transition-state theory on PBEsol gives a single Ni adatom at a B step (with a triangular microfacet) of Pt(111) (remark: the same calculation in r2SCAN+rVV10 missed its lab check on barriers) a hopping rate per path for step descent at 25 °C of 100 s⁻¹, a hopping rate per path for step descent at 100 °C of 13000 s⁻¹, a hopping rate per path for step descent at 250 °C of 3.2e+06 s⁻¹ and a hopping rate per path for step descent at 400 °C of 7e+07 s⁻¹.
transition-state theory on PBEsol with r2SCAN+rVV10's prefactor predicts that a single Al atom adsorbed at the B step edge (triangular microfacet) of Re(0001) (remark: the same calculation in r2SCAN+rVV10 missed its lab check on barriers) has a hopping rate per path for step descent at 25 °C of 27000 s⁻¹, a hopping rate per path for step descent at 100 °C of 1.2e+06 s⁻¹, a hopping rate per path for step descent at 250 °C of 9.1e+07 s⁻¹ and a hopping rate per path for step descent at 400 °C of 1e+09 s⁻¹.
transition-state theory on PBEsol predicts that a single Zn adatom at an A step (with a square microfacet) of Ru(0001) (remark: the same calculation in r2SCAN+rVV10 missed its lab check on barriers) has a hopping rate per path for step descent at 25 °C of 6.8e+08 s⁻¹, a hopping rate per path for step descent at 100 °C of 3.3e+09 s⁻¹, a hopping rate per path for step descent at 250 °C of 2e+10 s⁻¹ and a hopping rate per path for step descent at 400 °C of 5.6e+10 s⁻¹.
transition-state theory on r2SCAN+rVV10 gives a single Co adatom at a close-packed step on the Au(100) surface (remark: this method missed its lab check on barriers) a hopping rate per path for step descent at 25 °C of 5e-07 s⁻¹, a hopping rate per path for step descent at 100 °C of 0.0032 s⁻¹, a hopping rate per path for step descent at 250 °C of 71 s⁻¹ and a hopping rate per path for step descent at 400 °C of 18000 s⁻¹.
transition-state theory on RPBE with PBEsol's prefactor predicts that a single Nb adatom at a close-packed step on the V(110) surface (remark: the same calculation in r2SCAN+rVV10 missed its lab check on barriers) has a hopping rate per path for step descent at 25 °C of 5.3e-12 s⁻¹, a hopping rate per path for step descent at 100 °C of 3e-07 s⁻¹, a hopping rate per path for step descent at 250 °C of 0.079 s⁻¹ and a hopping rate per path for step descent at 400 °C of 80 s⁻¹.
transition-state theory on r2SCAN+rVV10 with RPBE's prefactor gives a single Pd adatom at an A step (with a square microfacet) of Ni(111) (remark: this method missed its lab check on barriers) a hopping rate per path for step descent at 25 °C of 0.90 s⁻¹, a hopping rate per path for step descent at 100 °C of 260 s⁻¹, a hopping rate per path for step descent at 250 °C of 170000 s⁻¹ and a hopping rate per path for step descent at 400 °C of 6e+06 s⁻¹.
transition-state theory on r2SCAN+rVV10 predicts that a single Pt adatom at a B step (with a triangular microfacet) of Ag(111) (remark: this method missed its lab check on barriers; the adatom is metastable, as it's lower once it enters or rearranges the surface) has a hopping rate per path for step descent at 25 °C of 0.0031 s⁻¹, a hopping rate per path for step descent at 100 °C of 2.8 s⁻¹, a hopping rate per path for step descent at 250 °C of 6600 s⁻¹ and a hopping rate per path for step descent at 400 °C of 490000 s⁻¹.
transition-state theory on RPBE with r2SCAN+rVV10's prefactor gives a single Sb adatom at a close-packed step on the Cu(100) surface (remark: the same calculation in r2SCAN+rVV10 missed its lab check on barriers) a hopping rate per path for step descent at 25 °C of 4e-06 s⁻¹, a hopping rate per path for step descent at 100 °C of 0.015 s⁻¹, a hopping rate per path for step descent at 250 °C of 180 s⁻¹ and a hopping rate per path for step descent at 400 °C of 33000 s⁻¹.
transition-state theory on PBEsol predicts that a single Bi adatom at an A step (with a square microfacet) of Ti(0001) (remark: the same calculation in r2SCAN+rVV10 missed its lab check on barriers) has a hopping rate per path for step descent at 25 °C of 0.00014 s⁻¹, a hopping rate per path for step descent at 100 °C of 0.24 s⁻¹, a hopping rate per path for step descent at 250 °C of 1100 s⁻¹ and a hopping rate per path for step descent at 400 °C of 130000 s⁻¹.
transition-state theory on RPBE with PBEsol's prefactor predicts that a single Zr atom adsorbed at the B step edge (triangular microfacet) of Rh(111) (remark: the same calculation in r2SCAN+rVV10 missed its lab check on barriers) has a hopping rate per path for step descent at 25 °C of 0.0035 s⁻¹, a hopping rate per path for step descent at 100 °C of 3.2 s⁻¹, a hopping rate per path for step descent at 250 °C of 7700 s⁻¹ and a hopping rate per path for step descent at 400 °C of 580000 s⁻¹.
transition-state theory on PBEsol gives a single Fe adatom at an A step (with a square microfacet) of Pd(111) (remark: the same calculation in r2SCAN+rVV10 missed its lab check on barriers; the adatom is metastable, as it's lower once it enters or rearranges the surface) a hopping rate per path for step descent at 25 °C of 2.3 s⁻¹, a hopping rate per path for step descent at 100 °C of 620 s⁻¹, a hopping rate per path for step descent at 250 °C of 370000 s⁻¹ and a hopping rate per path for step descent at 400 °C of 1.3e+07 s⁻¹.
transition-state theory on PBEsol with r2SCAN+rVV10's prefactor gives a single Al adatom at an A step (with a square microfacet) of Mg(0001) (remark: the same calculation in r2SCAN+rVV10 missed its lab check on barriers; the adatom is metastable, as it's lower once it enters or rearranges the surface) a hopping rate per path for step descent at 25 °C of 200000 s⁻¹, a hopping rate per path for step descent at 100 °C of 5e+06 s⁻¹, a hopping rate per path for step descent at 250 °C of 2e+08 s⁻¹ and a hopping rate per path for step descent at 400 °C of 1.5e+09 s⁻¹.